DFT results

* BeSrSbH [P3m1], substitutional Sn impurity at the Sb site (SnSb), 1 in every 9 substituted: PBEsol (remark: doubtful) substitution energy 1.5 eV
* NpO2 [Fm-3m]: HSE06 largest spin moment on one atom 2.667 μB
* Sc2BaSe4O12 [P-1], neutral interstitial Sc (Sc_i), 38-site supercell: PBEsol net spin moment of the cell 1 μB, largest spin moment on one atom 0.162 μB
* Mg3Ag12Al [P4/mmm]: r2SCAN density of states within about 0.4 eV of the Fermi level 0.290 states/eV per atom
* AgGdMg [P31m]: HSE06 (remark: not the ground state) density of states within about 0.4 eV of the Fermi level 0.603 states/eV per atom, spin polarisation near the Fermi level 7.18 %, largest spin moment on one atom 7.401 μB
* Ca2NCl (calcium nitride chloride) [P63/mmc], neutral vacancy on the N sublattice (VN), 32 atoms per supercell, pure elements as reference: r2SCAN defect formation energy 4.5 eV
* Zr4Co5RhNi6 [Fmmm]: PET-OMat-S (machine-learned potential) transverse speed of sound in a polycrystal 3.088 km/s, elastic Debye temperature 432.9 K
* PtTiSi [Pnma], neutral Si-on-Pt antisite defect (SiPt), 24-site supercell: HSE06 calculated gap between filled and empty levels 0.000 eV